Calculated properties

Calculations on Cl_S in Sb2S3 (P-1) (site 2i at 0.06 0.09 0.38) with r2SCAN+rVV10 with HSE06 band edges (remark: further charges may be stable) yield a transition level above valence band (+1/-1) of 1.53 eV and a transition level below conduction band (+1/-1) of 0.91 eV.